Computed values

triclinic Mg9Be6O4N7F (P1)
functional: hybrid DFT (HSE06)
net magnetic moment: 0.00 μB/atom